Simulation summary

* a-C:H with a hydrogen content of 36 at.% (simulation cell C₉₆H₅₄), one Kr atom, at the minimum-energy site of one simulation cell, centre 2.34 Å from the closest atom of the guest-free glass, closest contact Kr···H = 2.44 Å: r2SCAN+rVV10 (remark: not checked against measurements; the glass is a bond-switching model) ΔE_sol (free gas → dissolved state, negative if exothermic) 0.54 eV, zero-point energy (ZPE) contribution to the energy of solution 0.02 eV